Calculated properties

SevenNet-l3i5 (machine-learned potential) run on trigonal SnGeSiO6 (P312), (0001) in-plane biaxial strain of -4.5% finished: energy relative to the unstrained cell = 58.64 meV/atom, mean in-plane stress, positive in tension = -22.29 GPa
PBEsol run on B1 gallium nitride, uniaxially strained by +2% along [001] finished: energy relative to the unstrained cell = 2.636 meV/atom, uniaxial stress, positive in tension = 4.453 GPa
PBEsol+D3(BJ) run on cubic Ba2LuPO6 (Fm-3m), (001) in-plane biaxial strain of -0.8% finished: energy relative to the unstrained cell = 1.878 meV/atom, mean in-plane stress, positive in tension = -2.898 GPa
r2SCAN+rVV10 run on monoclinic CaZnP (C2/m), uniaxially strained by +2% along [010] finished: energy relative to the unstrained cell = 2.004 meV/atom, uniaxial stress, positive in tension = 1.497 GPa
r2SCAN run on monoclinic RbAsS2 (Cc), (010) in-plane biaxial strain of -1% finished: energy relative to the unstrained cell = 0.864 meV/atom, mean in-plane stress, positive in tension = -0.441 GPa
PBEsol run on orthorhombic MgB2C2 (Pnnm), +1.8% shear deformation between [010] and [001] finished: energy relative to the unstrained cell = 0.589 meV/atom, shear stress = 1.145 GPa
EAM (force field) run on orthorhombic Pd5Ag3 (Cmmm), uniaxially strained by -0.8% along [010] finished: energy relative to the unstrained cell = 0.198 meV/atom, uniaxial stress, positive in tension = -0.513 GPa
MACE-MPA-0 (machine-learned potential) run on monoclinic Rh3PtGa2 (P2/m), (001) plane strained biaxially by +3%, remaining dimensions unchanged finished: energy relative to the unstrained cell = 32.21 meV/atom, mean in-plane stress, positive in tension = 10.86 GPa
r2SCAN run on monoclinic ordered Mg0.25Hg0.75S0.5Te0.5 (Pm), (001) in-plane biaxial strain of +1.6% finished: energy relative to the unstrained cell = 2.777 meV/atom, mean in-plane stress, positive in tension = 0.939 GPa
N12 run on tetragonal Ga2AlAs3 (I-4m2), (001) in-plane biaxial strain of -1% finished: energy relative to the unstrained cell = 1.867 meV/atom, mean in-plane stress, positive in tension = -1.212 GPa
r2SCAN run on tetragonal K2LiScI2Br4 (I4/m), (110) in-plane biaxial strain of -1.5% finished: energy relative to the unstrained cell = 1.606 meV/atom, mean in-plane stress, positive in tension = -0.548 GPa
LDA run on hexagonal RbSrCO3F (P-6m2), (10-10) in-plane biaxial strain of +1% finished: energy relative to the unstrained cell = 0.960 meV/atom, mean in-plane stress, positive in tension = 1.105 GPa
OFR2 run on magnesium metagermanate ilmenite, (10-10) in-plane biaxial strain of +1.5% finished: energy relative to the unstrained cell = 4.237 meV/atom, mean in-plane stress, positive in tension = 4.881 GPa
LDA run on tetragonal Na2Bi2O2SSe (P4mm), uniaxially strained by -0.75% along [001] finished: energy relative to the unstrained cell = 0.231 meV/atom, uniaxial stress, positive in tension = -0.518 GPa
PBEsol run on tetragonal Sr2IrH5 (I4mm), uniaxially strained by +1.2% along [001] finished: energy relative to the unstrained cell = 0.372 meV/atom, uniaxial stress, positive in tension = 0.993 GPa
r2SCAN+D3(BJ) run on chalcopyrite CuGaSe2 (I-42d), +2.25% biaxial strain in the (110) plane, other dimensions held finished: energy relative to the unstrained cell = 11.05 meV/atom, mean in-plane stress, positive in tension = 3.488 GPa
PET-OMAD-S (machine-learned potential) run on alpha-germanium telluride, +2.25% shear deformation between [0001] and [1-100] finished: energy relative to the unstrained cell = 1.788 meV/atom, shear stress = 0.927 GPa
r2SCAN+D3(BJ) run on GaS (R-3m), -3% uniaxial strain along [11-20], other dimensions held finished: energy relative to the unstrained cell = 8.084 meV/atom, uniaxial stress, positive in tension = -3.999 GPa
PBEsol run on MgGeP2O8 (C2/m), +2% uniaxial strain along [001] finished: energy relative to the unstrained cell = 1.360 meV/atom, uniaxial stress, positive in tension = 2.018 GPa
MACE-MPA-0+D3(BJ) (machine-learned potential) run on monoclinic ordered BiSeI0.5Br0.5 (Pm), +2.4% strain along the [001] axis, no transverse cell relaxation finished: energy relative to the unstrained cell = 2.645 meV/atom, uniaxial stress, positive in tension = 1.030 GPa
PET-OMat-S (machine-learned potential) run on B1 zinc oxide, uniaxially strained by -0.5% along [001] finished: energy relative to the unstrained cell = 0.093 meV/atom, uniaxial stress, positive in tension = -0.540 GPa
PET-OMat-S (machine-learned potential) run on monoclinic Ta2NbCN2 (Pm), +3% shear deformation between [100] and [010] finished: energy relative to the unstrained cell = 5.007 meV/atom, shear stress = 4.542 GPa
GFN1-xTB (tight binding) run on tetragonal AlB3N4 (P-4m2), (001) in-plane biaxial strain of +2.4% finished: energy relative to the unstrained cell = 14.27 meV/atom, mean in-plane stress, positive in tension = 12.81 GPa
rVV10 run on tetradymite-type Sb2SeTe2, +2.25% shear deformation between [1-100] and [0001] finished: energy relative to the unstrained cell = 1.050 meV/atom, shear stress = 0.444 GPa
r2SCAN run on Mg2ZnO3 (P4/nmm), +3% uniaxial strain along [100], other dimensions held finished: energy relative to the unstrained cell = 8.199 meV/atom, uniaxial stress, positive in tension = 9.345 GPa
PET-OMat-S (machine-learned potential) run on tetragonal magnesium germanium nitride (I-42d), (110) in-plane biaxial strain of -2.4% finished: energy relative to the unstrained cell = 11.94 meV/atom, mean in-plane stress, positive in tension = -6.468 GPa
PET-OMAD-S+D3(BJ) (machine-learned potential) run on alpha-lithium iodate, (0001) in-plane biaxial strain of +0.8% finished: energy relative to the unstrained cell = 0.658 meV/atom, mean in-plane stress, positive in tension = 1.099 GPa
BLYP run on tetragonal SnSSe (I41md), uniaxially strained by +1% along [110] finished: energy relative to the unstrained cell = 0.239 meV/atom, uniaxial stress, positive in tension = 0.311 GPa
HSE03 run on monoclinic CaMo2O5 (P21/m), (100) in-plane biaxial strain of +1.5% finished: energy relative to the unstrained cell = 4.766 meV/atom, mean in-plane stress, positive in tension = 3.778 GPa
r2SCAN run on trigonal NaCaLaF6 (P3), (0001) plane strained biaxially by -3%, remaining dimensions unchanged finished: energy relative to the unstrained cell = 13.80 meV/atom, mean in-plane stress, positive in tension = -5.945 GPa
r2SCAN run on stannite-type Cu2HgGeS4, +3.38% shear deformation between [001] and [110] finished: energy relative to the unstrained cell = 2.740 meV/atom, shear stress = 1.308 GPa
PBEsol run on monoclinic ordered AgAlS0.5Te0.5Se (C2), (001) in-plane biaxial strain of -0.5% finished: energy relative to the unstrained cell = 0.280 meV/atom, mean in-plane stress, positive in tension = -0.367 GPa